formula, symmetry, functional, remark, computed Eg [eV], observed
UO₆Se, "P2₁/c, no. 14", HSE06 hybrid DFT, -, 4.39, -
NbCa₂Na₃O₆, "Fddd, no. 70", HSE06 hybrid DFT, -, 5.32, -
Zn₂PbCs₂Se₄, "C2/m, no. 12", r2SCAN+rVV10, -, 1.67, -
OsSbS, P21/c, HSE06 hybrid DFT, -, 1.91, "band gap = 1.2 eV (thermal gap, from data above 700 K, resistivity vs temperature)"
Al₃B₂₈, "P1, no. 1", HSE06 hybrid DFT, -, 0.00, -
Ag2AlSbTe4, I-4, HSE06 hybrid DFT, -, 1.10, -
CsBr₂Cl₄, "I-42d, no. 122", HSE06 hybrid DFT, -, 0.00, -
CsAuI2Cl, I4/mmm, r2SCAN+rVV10, -, 0.56, -
Pt₂Rh₂Ca₃Ge₄, "Immm, no. 71", HSE06 hybrid DFT, -, 0.00, -
MnCo₂Se₄, "C2/m, no. 12", HSE06 hybrid DFT, -, 0.00, -
Rb2CeTe3O12, R-3m, r2SCAN meta-GGA, -, 2.13, -
Na2UTe2O10, C2/m, HSE06 hybrid DFT, -, 3.94, -
PtCs₂TeSe, "Imm2, no. 44", r2SCAN+rVV10, -, 1.17, -
SnNa₃K₃Br₈, "R-3m, no. 166", HSE06 hybrid DFT, -, 3.83, -
K2Cu2HfSe4, C2/m, HSE06 hybrid DFT, -, 0.66, -
NaCsTeCl₆, "P312, no. 149", r2SCAN+rVV10, -, 3.38, -
NbHf₂Sb, "P4/mmm, no. 123", r2SCAN meta-GGA, -, 0.00, -
Mg₂AgTlF₆, "Fm-3m, no. 225", HSE06 hybrid DFT, -, 4.00, -
Ti4IrPd3, P4/mmm, r2SCAN meta-GGA, -, 0.00, -
CoAu6Zn12, R-3m, r2SCAN meta-GGA, -, 0.00, -
Fe₂Ba₂As₂N, "C2/m, no. 12", HSE06 hybrid DFT, -, 1.26, -
Hf4CoCuAs2, Pm, r2SCAN meta-GGA, -, 0.00, -
ZnTmCsS₃, "Cmcm, no. 63", HSE06 hybrid DFT, 4f levels left out, 3.67, -
MgSc₅P₆, "C2/m, no. 12", r2SCAN meta-GGA, -, 0.00, -
Cs₄HBrCl₂, "P2/m, no. 10", HSE06 hybrid DFT, -, 4.30, -
SnTe, "Pnma, no. 62", GW (G0W0@HSE06), -, 0.66, SnTe (Fm-3m): band gap = 0.18 eV
KThSb2Se6, P21/c, HSE06 hybrid DFT, -, 1.12, -
Mo₂LaSrO₈, "I-4, no. 82", HSE06 hybrid DFT, -, 1.52, -
UBa₄S₆, "R-3c, no. 167", HSE06 hybrid DFT, -, 2.68, -
SnMgLa₁₄, "P4/mmm, no. 123", r2SCAN meta-GGA, -, 0.00, -
Bi₂Ca₄O, "I4/mmm, no. 139", HSE06 hybrid DFT, -, 1.42, -
MnEuBaS₃, "Cmcm, no. 63", HSE06 hybrid DFT, -, 0.99, -